Q: What does hybrid DFT (HSE06) give for the (100) surface plane of CdSn4Te5 in No. 87 (4.9 Å thick layer)?
A: The vacuum work function is 4.25 eV.